Simulation summary

* amorphous HfO2 with 6.7 F per nm², F atom (bonded to C; one of 6 alike) of intact adsorbed hexafluoroacetylacetone (enol), coverage 0.84 per nm²: HSE06 ΔSCF on r²SCAN+rVV10 geometries (remark: not checked against measurements; one small patch, and a learned potential made the glass; the surface is metastable, as it has a lower form; a bond of the surface opens) F 1s chemical shift relative to F bonded to C in gas-phase Hhfac, mean over 6 alike atoms -0.93 eV